Relaxed structures from a DFT study of these cases:
- In in place of one Ta atom 0.6 Å below the N-terminated ε-TaN(10-11) surface
- In in place of one Ta atom 0.9 Å below the N-terminated ε-TaN(10-11) surface
- In in place of one Ta atom 3.3 Å below the N-terminated ε-TaN(10-11) surface
- In in place of one Ta atom 3.7 Å below the N-terminated ε-TaN(10-11) surface

They can include metastable forms, forms that only their symmetry keeps from distorting, and reference structures, such as a clean host or a free molecule. Many lattices were held, and may come from another functional. Learned potentials proposed many of the starting structures, and made any amorphous part.

A slab (1 In, 45 N and 44 Ta atoms), relaxed in rev-vdW-DF2 with the first 33 atoms held:
90
Lattice="9.488 0 0 -3.4012 8.8574 0 0 0 25.2" pbc="T T F"
N 0.359 2.33 5.5
N 5.551 5.282 5.5
N 1.255 8.235 5.5
Ta 6.535 0.306 6.053
Ta 2.239 3.258 6.053
Ta -2.057 6.211 6.053
Ta 0.359 0.523 6.462
N 7.238 2.316 6.462
Ta 5.551 3.475 6.462
N 2.942 5.268 6.462
Ta 1.254 6.428 6.462
N -1.355 8.221 6.462
Ta 3.671 0.74 6.87
Ta -0.625 3.692 6.87
Ta 4.566 6.645 6.87
N 3.864 2.828 7.423
N -0.433 5.78 7.423
N 4.759 8.732 7.423
N 5.551 0.68 7.949
N 1.254 3.633 7.949
N 6.446 6.585 7.949
Ta 7.431 1.608 8.502
Ta 3.134 4.561 8.502
Ta -1.162 7.513 8.502
N 2.942 0.666 8.91
Ta 1.254 1.825 8.91
N -1.355 3.619 8.91
Ta 6.446 4.778 8.91
N 3.837 6.571 8.91
Ta 2.15 7.73 8.91
Ta 4.566 2.043 9.318
Ta 0.27 4.995 9.318
Ta 5.462 7.948 9.318
N -0.432 1.181 9.872
N 4.766 4.13 9.882
N 0.467 7.083 9.873
N 6.443 1.984 10.409
N 2.151 4.931 10.401
N -2.146 7.882 10.401
Ta -0.265 8.818 10.949
Ta 8.324 2.917 10.956
Ta 4.037 5.865 10.955
Ta 6.446 0.175 11.353
N 3.842 1.969 11.367
Ta 2.156 3.125 11.353
N -0.461 4.926 11.361
Ta -2.149 6.078 11.362
N 4.731 7.879 11.357
Ta 0.271 0.395 11.764
Ta 5.469 3.359 11.804
Ta 1.169 6.298 11.769
N 0.469 2.485 12.312
N 5.665 5.438 12.345
N 1.365 8.386 12.315
N 2.155 0.316 12.84
N 3.044 6.233 12.839
N 7.347 3.294 12.869
Ta 4.034 1.258 13.415
Ta -0.263 4.212 13.42
Ta 4.93 7.18 13.41
N 9.036 0.314 13.805
Ta 7.356 1.475 13.805
N 4.744 3.28 13.835
Ta 3.045 4.422 13.794
N 0.431 6.215 13.792
Ta -1.264 7.373 13.82
Ta 1.164 1.68 14.206
Ta 2.056 7.589 14.223
Ta 6.386 4.705 14.32
N 1.365 3.769 14.746
N 6.515 6.767 14.736
N 5.659 0.821 14.756
N 3.034 1.577 15.275
N -1.206 4.521 15.298
N 3.957 7.5 15.316
Ta 0.714 5.563 15.84
Ta 4.921 2.615 15.908
Ta 5.943 8.501 15.895
N 0.424 1.67 16.233
Ta 8.168 2.688 16.193
N 5.471 4.57 16.246
Ta 3.84 5.629 16.201
Ta -0.414 8.595 16.218
N 1.355 7.539 16.3
Ta 6.365 0.114 16.56
Ta 2.074 3.04 16.552
N 6.511 2.016 17.111
N 2.208 4.92 17.139
N -2.036 8.035 17.142
In -1.962 5.788 17.61

A slab (1 In, 45 N and 44 Ta atoms), relaxed in rev-vdW-DF2 with the first 33 atoms held:
90
Lattice="9.488 0 0 -3.4012 8.8574 0 0 0 25.2" pbc="T T F"
N 0.359 2.33 5.5
N 5.551 5.282 5.5
N 1.255 8.235 5.5
Ta 6.535 0.306 6.053
Ta 2.239 3.258 6.053
Ta -2.057 6.211 6.053
Ta 0.359 0.523 6.462
N 7.238 2.316 6.462
Ta 5.551 3.475 6.462
N 2.942 5.268 6.462
Ta 1.254 6.428 6.462
N -1.355 8.221 6.462
Ta 3.671 0.74 6.87
Ta -0.625 3.692 6.87
Ta 4.566 6.645 6.87
N 3.864 2.828 7.423
N -0.433 5.78 7.423
N 4.759 8.732 7.423
N 5.551 0.68 7.949
N 1.254 3.633 7.949
N 6.446 6.585 7.949
Ta 7.431 1.608 8.502
Ta 3.134 4.561 8.502
Ta -1.162 7.513 8.502
N 2.942 0.666 8.91
Ta 1.254 1.825 8.91
N -1.355 3.619 8.91
Ta 6.446 4.778 8.91
N 3.837 6.571 8.91
Ta 2.15 7.73 8.91
Ta 4.566 2.043 9.318
Ta 0.27 4.995 9.318
Ta 5.462 7.948 9.318
N -0.43 1.18 9.875
N 4.764 4.133 9.876
N 0.468 7.083 9.881
N 6.444 1.979 10.405
N 2.15 4.932 10.407
N -2.143 7.889 10.404
Ta 8.328 2.917 10.953
Ta 4.031 5.868 10.95
Ta -0.264 8.823 10.953
Ta 6.441 0.169 11.351
N 3.838 1.974 11.367
Ta 2.151 3.126 11.359
N -0.452 4.922 11.377
Ta -2.126 6.096 11.384
N 4.731 7.878 11.36
Ta 0.278 0.4 11.767
Ta 5.468 3.353 11.773
Ta 1.166 6.295 11.786
N 0.47 2.487 12.326
N 5.665 5.44 12.319
N 1.36 8.382 12.311
N 7.347 3.28 12.849
N 3.055 6.227 12.849
N 2.161 0.329 12.869
Ta 4.029 1.266 13.42
Ta -0.265 4.212 13.437
Ta 4.949 7.169 13.4
N 9.032 0.317 13.77
Ta 7.343 1.467 13.803
N 4.745 3.285 13.806
Ta 3.032 4.425 13.824
N 0.44 6.218 13.842
Ta -1.243 7.38 13.813
Ta 1.158 1.696 14.231
Ta 6.364 4.656 14.221
Ta 2.074 7.579 14.223
N 5.632 0.812 14.744
N 1.327 3.783 14.785
N 6.562 6.747 14.764
N 3.054 1.685 15.247
N -1.259 4.524 15.325
N 3.965 7.511 15.256
Ta 4.915 2.661 15.855
Ta 0.653 5.592 15.919
Ta 5.768 8.585 15.928
Ta 8.13 2.668 16.212
Ta 3.768 5.656 16.244
N 0.403 1.63 16.298
N 5.561 4.654 16.275
N 1.614 7.408 16.382
Ta 6.369 0.108 16.513
Ta 2.109 2.989 16.547
Ta 7.133 6.049 16.592
N 6.457 2.024 17.115
N 2.191 4.876 17.167
In -0.293 8.461 17.265
N 6.175 7.459 17.463

A slab (1 In, 45 N and 44 Ta atoms), relaxed in rev-vdW-DF2 with the first 33 atoms held:
90
Lattice="9.488 0 0 -3.4012 8.8574 0 0 0 25.2" pbc="T T F"
N 0.359 2.33 5.5
N 5.551 5.282 5.5
N 1.255 8.235 5.5
Ta 6.535 0.306 6.053
Ta 2.239 3.258 6.053
Ta -2.057 6.211 6.053
Ta 0.359 0.523 6.462
N 7.238 2.316 6.462
Ta 5.551 3.475 6.462
N 2.942 5.268 6.462
Ta 1.254 6.428 6.462
N -1.355 8.221 6.462
Ta 3.671 0.74 6.87
Ta -0.625 3.692 6.87
Ta 4.566 6.645 6.87
N 3.864 2.828 7.423
N -0.433 5.78 7.423
N 4.759 8.732 7.423
N 5.551 0.68 7.949
N 1.254 3.633 7.949
N 6.446 6.585 7.949
Ta 7.431 1.608 8.502
Ta 3.134 4.561 8.502
Ta -1.162 7.513 8.502
N 2.942 0.666 8.91
Ta 1.254 1.825 8.91
N -1.355 3.619 8.91
Ta 6.446 4.778 8.91
N 3.837 6.571 8.91
Ta 2.15 7.73 8.91
Ta 4.566 2.043 9.318
Ta 0.27 4.995 9.318
Ta 5.462 7.948 9.318
N -0.434 1.182 9.87
N 4.765 4.131 9.88
N 0.469 7.083 9.883
N 6.443 1.978 10.407
N 2.151 4.932 10.412
N -2.144 7.891 10.401
Ta 8.321 2.923 10.946
Ta 4.029 5.863 10.954
Ta -0.265 8.82 10.953
Ta 6.435 0.171 11.36
N 3.848 1.969 11.371
Ta 2.158 3.123 11.357
N -0.457 4.934 11.368
Ta -2.134 6.096 11.377
N 4.726 7.876 11.356
Ta 0.269 0.4 11.753
Ta 5.468 3.346 11.783
Ta 1.173 6.297 11.79
N 0.456 2.506 12.296
N 5.663 5.434 12.321
N 1.356 8.382 12.327
N 2.146 0.352 12.829
N 7.348 3.286 12.846
N 3.059 6.214 12.866
Ta 4.011 1.275 13.428
Ta -0.269 4.235 13.421
Ta 4.953 7.164 13.395
N 9.022 0.312 13.752
Ta 7.33 1.474 13.809
N 4.766 3.246 13.839
Ta 3.052 4.38 13.849
N 0.448 6.238 13.849
Ta -1.233 7.411 13.819
Ta 1.134 1.718 14.168
Ta 6.364 4.652 14.224
Ta 2.092 7.591 14.232
N 5.608 0.843 14.803
N 1.302 3.798 14.76
N 6.563 6.745 14.767
N -1.246 4.558 15.316
N 3.992 7.501 15.256
Ta 0.665 5.566 15.927
Ta 5.815 8.577 15.893
Ta 5.024 2.611 15.953
N 0.49 1.622 16.211
Ta 8.227 2.689 16.19
Ta 3.797 5.659 16.224
N 5.594 4.629 16.317
N 1.648 7.448 16.403
In -0.351 8.519 16.433
Ta 6.475 0.111 16.535
Ta 2.145 2.941 16.547
Ta 7.161 6.058 16.591
N 2.236 4.851 17.14
N 3.62 1.8 17.157
N 6.641 2.004 17.155
N 6.314 7.526 17.472

A slab (1 In, 45 N and 44 Ta atoms), relaxed in rev-vdW-DF2 with the first 33 atoms held:
90
Lattice="9.488 0 0 -3.4012 8.8574 0 0 0 25.2" pbc="T T F"
N 0.359 2.33 5.5
N 5.551 5.282 5.5
N 1.255 8.235 5.5
Ta 6.535 0.306 6.053
Ta 2.239 3.258 6.053
Ta -2.057 6.211 6.053
Ta 0.359 0.523 6.462
N 7.238 2.316 6.462
Ta 5.551 3.475 6.462
N 2.942 5.268 6.462
Ta 1.254 6.428 6.462
N -1.355 8.221 6.462
Ta 3.671 0.74 6.87
Ta -0.625 3.692 6.87
Ta 4.566 6.645 6.87
N 3.864 2.828 7.423
N -0.433 5.78 7.423
N 4.759 8.732 7.423
N 5.551 0.68 7.949
N 1.254 3.633 7.949
N 6.446 6.585 7.949
Ta 7.431 1.608 8.502
Ta 3.134 4.561 8.502
Ta -1.162 7.513 8.502
N 2.942 0.666 8.91
Ta 1.254 1.825 8.91
N -1.355 3.619 8.91
Ta 6.446 4.778 8.91
N 3.837 6.571 8.91
Ta 2.15 7.73 8.91
Ta 4.566 2.043 9.318
Ta 0.27 4.995 9.318
Ta 5.462 7.948 9.318
N -0.433 1.181 9.875
N 4.764 4.131 9.876
N 0.469 7.08 9.871
N 6.444 1.974 10.407
N 2.15 4.92 10.405
N -2.146 7.889 10.415
Ta -0.265 8.832 10.939
Ta 8.32 2.919 10.953
Ta 4.034 5.864 10.953
Ta -2.157 6.063 11.338
Ta 6.437 0.167 11.367
N 3.852 1.981 11.353
Ta 2.148 3.116 11.366
N -0.458 4.927 11.383
N 4.725 7.875 11.364
Ta 0.263 0.408 11.764
Ta 5.465 3.35 11.776
Ta 1.18 6.283 11.775
N 0.445 2.497 12.319
N 5.66 5.438 12.339
N 1.344 8.381 12.331
N 2.153 0.465 12.783
N 3.063 6.234 12.848
N 7.335 3.268 12.854
Ta 4.033 1.278 13.408
Ta -0.267 4.199 13.432
Ta 4.919 7.159 13.424
N 9.046 0.298 13.824
Ta 7.356 1.461 13.81
N 4.723 3.257 13.818
Ta 3.044 4.424 13.813
N 0.546 6.127 13.836
In -1.238 7.394 13.823
Ta 1.159 1.699 14.219
Ta 6.33 4.609 14.245
Ta 2.072 7.597 14.231
N 5.661 0.834 14.766
N 1.363 3.757 14.78
N 6.423 6.665 14.888
N 3.022 1.564 15.287
N -1.269 4.563 15.312
N 3.919 7.502 15.302
Ta 4.935 2.605 15.904
Ta 0.691 5.569 15.894
Ta 5.824 8.56 15.922
Ta 8.176 2.711 16.242
Ta 3.884 5.637 16.239
N 0.428 1.665 16.308
N 5.589 4.555 16.322
N 1.311 7.582 16.277
Ta -0.405 8.634 16.329
Ta 6.38 0.123 16.563
Ta 2.084 3.037 16.575
Ta -2.28 5.992 16.576
N 6.532 2.02 17.126
N 2.236 4.954 17.117
N -2.092 7.903 17.115

A slab (1 In, 45 N and 44 Ta atoms), relaxed in rev-vdW-DF2 with the first 33 atoms held:
90
Lattice="9.488 0 0 -3.4012 8.8574 0 0 0 25.2" pbc="T T F"
N 0.359 2.33 5.5
N 5.551 5.282 5.5
N 1.255 8.235 5.5
Ta 6.535 0.306 6.053
Ta 2.239 3.258 6.053
Ta -2.057 6.211 6.053
Ta 0.359 0.523 6.462
N 7.238 2.316 6.462
Ta 5.551 3.475 6.462
N 2.942 5.268 6.462
Ta 1.254 6.428 6.462
N -1.355 8.221 6.462
Ta 3.671 0.74 6.87
Ta -0.625 3.692 6.87
Ta 4.566 6.645 6.87
N 3.864 2.828 7.423
N -0.433 5.78 7.423
N 4.759 8.732 7.423
N 5.551 0.68 7.949
N 1.254 3.633 7.949
N 6.446 6.585 7.949
Ta 7.431 1.608 8.502
Ta 3.134 4.561 8.502
Ta -1.162 7.513 8.502
N 2.942 0.666 8.91
Ta 1.254 1.825 8.91
N -1.355 3.619 8.91
Ta 6.446 4.778 8.91
N 3.837 6.571 8.91
Ta 2.15 7.73 8.91
Ta 4.566 2.043 9.318
Ta 0.27 4.995 9.318
Ta 5.462 7.948 9.318
N -0.438 1.183 9.864
N 4.766 4.129 9.883
N 0.47 7.081 9.877
N 6.449 1.98 10.411
N 2.155 4.925 10.408
N -2.158 7.879 10.398
Ta 8.329 2.925 10.944
Ta 4.034 5.857 10.958
Ta -0.267 8.822 10.96
N 3.854 1.962 11.332
Ta 6.433 0.18 11.376
Ta 2.172 3.118 11.364
N -0.452 4.935 11.36
Ta -2.145 6.076 11.36
N 4.711 7.867 11.36
Ta 0.232 0.389 11.755
Ta 5.468 3.326 11.803
Ta 1.184 6.303 11.785
N 0.463 2.501 12.29
N 5.664 5.437 12.332
N 1.358 8.37 12.318
N 2.028 0.276 12.759
N 7.368 3.3 12.842
N 3.061 6.223 12.876
Ta -0.241 4.239 13.409
Ta 4.929 7.165 13.416
In 3.832 1.281 13.664
N 9.025 0.306 13.815
Ta 7.375 1.496 13.821
Ta 3.098 4.396 13.834
N 0.455 6.245 13.831
Ta -1.245 7.392 13.801
N 4.857 3.304 13.884
Ta 1.114 1.702 14.19
Ta 6.414 4.672 14.23
Ta 2.072 7.635 14.241
N 1.355 3.796 14.75
N 6.579 6.755 14.77
N 5.765 0.858 14.887
N -1.199 4.574 15.318
N 3.957 7.494 15.293
Ta 0.698 5.598 15.887
Ta 5.887 8.536 15.884
Ta 5.114 2.641 15.963
Ta 8.259 2.713 16.23
Ta 3.927 5.669 16.236
N 0.492 1.664 16.252
N 5.688 4.621 16.322
N 1.349 7.632 16.304
Ta -0.381 8.717 16.295
Ta 2.149 2.975 16.549
Ta 6.511 0.082 16.621
Ta -2.156 6.073 16.576
N 3.589 1.696 17.09
N 2.301 4.926 17.085
N -2.005 7.958 17.138
N 6.667 1.983 17.19

A slab (1 In, 45 N and 44 Ta atoms), relaxed in rev-vdW-DF2 with the first 33 atoms held:
90
Lattice="9.488 0 0 -3.4012 8.8574 0 0 0 25.2" pbc="T T F"
N 0.359 2.33 5.5
N 5.551 5.282 5.5
N 1.255 8.235 5.5
Ta 6.535 0.306 6.053
Ta 2.239 3.258 6.053
Ta -2.057 6.211 6.053
Ta 0.359 0.523 6.462
N 7.238 2.316 6.462
Ta 5.551 3.475 6.462
N 2.942 5.268 6.462
Ta 1.254 6.428 6.462
N -1.355 8.221 6.462
Ta 3.671 0.74 6.87
Ta -0.625 3.692 6.87
Ta 4.566 6.645 6.87
N 3.864 2.828 7.423
N -0.433 5.78 7.423
N 4.759 8.732 7.423
N 5.551 0.68 7.949
N 1.254 3.633 7.949
N 6.446 6.585 7.949
Ta 7.431 1.608 8.502
Ta 3.134 4.561 8.502
Ta -1.162 7.513 8.502
N 2.942 0.666 8.91
Ta 1.254 1.825 8.91
N -1.355 3.619 8.91
Ta 6.446 4.778 8.91
N 3.837 6.571 8.91
Ta 2.15 7.73 8.91
Ta 4.566 2.043 9.318
Ta 0.27 4.995 9.318
Ta 5.462 7.948 9.318
N -0.431 1.181 9.875
N 4.764 4.132 9.878
N 0.467 7.077 9.874
N 6.448 1.982 10.411
N 2.15 4.925 10.403
N -2.156 7.877 10.404
Ta 8.33 2.917 10.955
Ta 4.034 5.863 10.955
Ta -0.273 8.809 10.951
N 3.831 1.977 11.3
Ta 6.449 0.178 11.367
Ta 2.153 3.128 11.367
N -0.46 4.921 11.369
Ta -2.147 6.072 11.359
N 4.725 7.873 11.365
Ta 0.257 0.395 11.781
Ta 5.462 3.344 11.79
Ta 1.173 6.294 11.78
N 0.47 2.487 12.336
N 5.659 5.444 12.33
N 1.369 8.346 12.295
N 2.082 0.29 12.819
N 7.35 3.293 12.853
N 3.052 6.241 12.861
Ta -0.257 4.221 13.426
Ta 4.926 7.177 13.424
In 3.985 1.286 13.481
N 9.04 0.318 13.835
Ta 7.378 1.487 13.819
Ta 3.063 4.44 13.825
N 0.444 6.223 13.822
Ta -1.25 7.379 13.827
N 4.776 3.334 13.871
Ta 6.371 4.668 14.237
Ta 2.068 7.614 14.236
Ta 1.16 1.69 14.259
N 5.728 0.847 14.83
N 1.367 3.788 14.778
N 6.549 6.75 14.773
N -1.241 4.559 15.317
N 3.94 7.504 15.313
N 3.053 1.63 15.544
Ta 0.648 5.615 15.905
Ta 5.84 8.55 15.913
Ta 4.996 2.694 15.95
Ta 8.19 2.716 16.25
N 0.421 1.684 16.313
N 5.639 4.661 16.317
Ta 3.873 5.667 16.258
N 1.343 7.61 16.29
Ta -0.436 8.578 16.255
Ta 6.405 0.129 16.593
Ta 2.043 3.124 16.595
Ta -2.211 6.052 16.573
N 2.21 5.035 17.144
N 6.538 2.036 17.164
N -2.086 7.932 17.165
